Calculated properties

| formula | symmetry | case | method | remark | top optical phonon [cm⁻¹] |
|---|---|---|---|---|---|
| TaMoRu3Pt3 | P-6m2 | - | PBEsol | without LO-TO splitting | 231 |
| Rb$_2$SrCdCl$_6$ | Fm$\bar{3}$m, no. 225 | in the Cs$_2$SrCdCl$_6$ lattice | PBEsol | without LO-TO splitting | 283 |
| PbGeTe$_4$ | I422, no. 97 | +1% (001) biaxial strain, out-of-plane dimension fixed | HSE06 | without LO-TO splitting | 182 |
| In$_2$Al$_3$GaAs$_4$P$_2$ | Cm, no. 8 | P = 2 GPa | HSE06 | without LO-TO splitting | 402 |
| Sn$_3$Ge$_5$ | P$\bar{4}$3m, no. 215 | - | r2SCAN | without LO-TO splitting | 247 |
| Ti3AuN | Pm-3m, cubic | ε_biax = +2% in the (001) plane | PBEsol | without LO-TO splitting | 696 |
| KRbNaBiF$_6$ | F$\bar{4}$3m, no. 216 | - | SevenNet-l3i5 (machine-learned potential) | without LO-TO splitting | 459 |
| ScGa$_2$Al$_3$ | P$\bar{4}$m2, no. 115 | - | SevenNet-0 (machine-learned potential) | without LO-TO splitting | 278 |
| SrEuCu$_2$As$_2$ | P$\bar{3}$m1, no. 164 | - | PBEsol | without LO-TO splitting | 223 |
| RuNO$_2$F$_6$ | Cmmm, no. 65 | P = 6 GPa | SevenNet-0+D3(BJ) (machine-learned potential) | without LO-TO splitting | 2531 |
| Ca$_3$Se$_2$Te | P$\bar{3}$m1, no. 164 | P = 3 GPa | r2SCAN | without LO-TO splitting | 262 |
| Cd$_3$ZnSe$_2$Te$_2$ | R3m, no. 160 | - | PET-OMat-S (machine-learned potential) | without LO-TO splitting | 183 |